Task: estimate the harmonic transition-state theory on optB88-vdW//rev-vdW-DF2 result for the surface reaction CH3CH(CH3)OH_ads → CH3CH(CH3)O_ads + H_ads on Ir(111) with 11.6 × 10¹⁴ cm⁻² of preadsorbed F (1.03 nm² cell) (remark: the same calculation in rev-vdW-DF2 missed its lab check on clean surfaces' barriers; may be too fast, as any rise to the separated fragments isn't counted).
Answer: log10 of the rate constant of the forward reaction in s⁻¹ at 200 °C -0.5, log10 of the rate constant of the forward reaction in s⁻¹ at 300 °C 1.8 and log10 of the rate constant of the forward reaction in s⁻¹ at 400 °C 3.5

Q: What does r2SCAN+rVV10//rev-vdW-DF2 give for the reaction HCOOH* → HCO* + OH* on Mo(110) precovered with 1.7 PhEt per nm² (1.75 nm² cell, PhEt: ethylbenzene) (remark: the same calculation in rev-vdW-DF2 missed its lab check on clean surfaces' barriers; the search may have missed a lower arrangement of the layer; any barrier to entering the layer is left out)?
A: The transition-state energy relative to the gas-phase reactant is -1.54 eV.

Task: estimate the rev-vdW-DF2 result for substitutional I at a top-layer Si site of the Si-terminated TaSi2(10-12) surface (I relaxes off the site).
Answer: h_I above the clean-surface top atomic plane 1.22 Å, Δr(I) relative to the lattice site 1.72 Å, distance between I and the closest Ta atom 2.84 Å, atoms-in-molecules (AIM) charge of iodine -0.45 e and greatest distance moved by a host atom 0.12 Å

Task: estimate the HSE06 on r2SCAN geometries result for an O atom (neighbours Ga at 1.86 Å (which has 3 O), Ga at 1.95 Å (4 O), In at 2.16 Å (5 O); 1.93 Å from the defect) at an O vacancy holding one H (charge 0; as H on metal; the missing O was bonded to 1 In, 1 Ga and 1 Zn; nearest metals In at 2.0 Å, Zn at 2.1 Å, Ga at 2.5 Å, Ga at 3.2 Å and Zn at 3.5 Å) in amorphous mixed oxide of indium, gallium and zinc in the atomic proportions 1:2:1 (remark: a learned potential made the glass; this form is never the stable one in HSE06).
Answer: s-projected atomic spin population (PAW sphere) 0.004 electrons and spin-up minus spin-down p occupancy of the atom's PAW sphere 0.067 electrons

Task: estimate the ωB97M-V//PBE0-D3(BJ) result for the gas-phase reaction HfMe4 → HfMe3 + Me (remark: not checked against measurements).
Answer: bond strength as the dissociation enthalpy at T = 298 K 344.6 kJ mol⁻¹, ΔG_rxn at 298 K and 1 bar 298 kJ mol⁻¹, ΔG_rxn at 500 K and 1 bar 264 kJ mol⁻¹ and ΔG_rxn at 700 K and 1 bar 231 kJ mol⁻¹

Q: What does DFT (r2SCAN) give for an O atom (bonded to 1 In, 1 Ga and 2 Zn at 1.86 to 2.31 Å) in amorphous InGaZnO4 of low density (5.53 g/cm³) (defect-free, quenched sample 2) (remark: such values missed their lab check; a learned potential made the glass)?
A: The oxygen-17 quadrupolar coupling C_Q is 3.64 MHz and the EFG tensor asymmetry is 0.72.

Q: What does ωB97M(2)//PBE0-D3(BJ) give for the gas-phase reaction TiCp2Cl2 + H2O → TiCp2Cl(OH) + HCl (remark: not checked against measurements)?
A: The 298 K reaction enthalpy is 48.4 kJ mol⁻¹.

Q: What does a mean-field microkinetic model on rev-vdW-DF2 (worse than guessing on published processes) give for thermal ALD of Ru on Ru(10-15) from Ru(cymene)(chd), then H2O (doses: 10 Pa for 2 s then 100 Pa for 10 s, with 5 s purges, chd: 1,3-cyclohexadiene, cymene: p-cymene) (remark: this model missed its lab check; every site acts as a step edge in the model; the precursor already loosens a ligand as it lands; the model has no sink for the precursor's carbon, so any that stays limits growth; by-products leave only because the model's crowding weakens their binding; unlimited, CVD-like growth from an endless supply of gas, with solid C favoured)?
A: The net Ru growth per cycle at 400 °C is 690 atoms/nm².

Q: What does ωB97M-V//ωB97X-D3(BJ) give for gaseous V(O)H3 (name: trihydridooxovanadium)?
A: The H 1s character of the orbital vacated on vertical ionization is 58 %, the V 3d character of the orbital vacated on vertical ionization is 37 % and the RMS radius of the vertically ionized orbital is 1.4 Å.

Task: estimate the ωB97M-V//ωB97X-D3(BJ) result for the gas-phase dissociation tBuOH⁺ → OtBu + H⁺ (parent molecule: tert-butanol) (remark: not checked against measurements).
Answer: 0 K dissociation energy 8.30 eV

Q: What does r2SCAN+rVV10 give for Hf(NMe2)4 adsorbed on bare monoclinic HfO2(001) (coverage 0.95 per nm², intact) (remark: partly dissociated, with a bond stretched by over 18%; the clean slab may have lower forms)?
A: The adsorption-induced deformation energy of the surface is 1.24 eV, the energy cost of distorting the adsorbate from its free geometry to its adsorbed geometry is 3.09 eV, the interaction energy (E_int) of the distorted fragments, adsorbate and surface is -9.38 eV and the nonlocal dispersion contribution to the adsorption energy is -1.13 eV.

Task: estimate the transition-state theory on optB88-vdW//r2SCAN+rVV10 result for the reaction RuCp2 → C10H9Ru* + H* (by C-H scission; RuCp2 = bis(cyclopentadienyl)ruthenium) at a full inhibitor layer of 3-hexyne (bound by hexyne → C6H9* + ½ H2; 2.7 per nm²) on pristine Cu(111) (1.48 nm² cell, gas at 10 Pa) (remark: not checked against measurements; an unconfirmed saddle; the inhibitors move aside, over an unknown barrier; with estimated vibrations).
Answer: Arrhenius activation energy referenced to the adsorbed state at 250 °C 1.98 eV, log10 of the rate constant from the adsorbed state in s⁻¹ at 250 °C -6.4, log10(k_−1/s⁻¹) for the reverse step at 250 °C 4.9 and log10 of the reaction probability per surface collision at 250 °C -17.0

Q: What does DFT (r2SCAN) give for a dangling bond of N3≡Ga• type near the Si3N4 interface with both polar faces of GaN (0.6 Å into the GaN from interface 1, the Ga face, (0001), of GaN against Si3N4, total charge 0, reaction: Ga• + H2 → Ga-H + H) (remark: one path at one site in one model; the released atom ends up bonded, not free; an end point may not be fully relaxed; not checked against measurements)?
A: The FS energy referenced to the separated reactants, neutral dangling bond and gas-phase H2 is 1.07 eV and the reaction energy ΔEr with non-interacting reactants and non-interacting products is 1.13 eV.

Q: What does DFT (r2SCAN) give for a P–Al defect pair (P_Si–Al_Si) in zircon-type HfSiO4 (charge 0, Cs symmetry, atom: the defect's P, with 4 O as neighbours)?
A: The on-site force constant along the stiffest axis (all other atoms fixed) is 74.4 eV/Å², the intermediate principal value of the onsite force-constant tensor Φii (all other atoms clamped) is 57.2 eV/Å² and the smallest eigenvalue of the on-site force-constant matrix with all other atoms held fixed is 55.8 eV/Å².

Task: estimate the B3LYP-D4/C-PCM with no outer waters result for [Ni(S2O3)(H2O)5] in water (octahedral, triplet, ligand bound by 1 S; ligand, in any protonation state: thiosulfate).
Answer: bond length between Ni and the ligand S atom 2.420 Å, shortest nickel–water bond length 2.095 Å and longest Ni–water bond distance 2.133 Å

Q: What does LAK give for LaZn5 in P6/mmm (r2SCAN structure)?
A: The mean Fermi velocity vF is 6.76 ×10⁵ m/s.